HSE06 with spin-orbit coupling where it matters, over all directions predicts that AgZnGaTe3 in Cm has a me* of 0.12 mₑ.
r²SCAN, without spin-orbit coupling, over all directions gives YWN3 in C2/c a me* of 1.83 mₑ.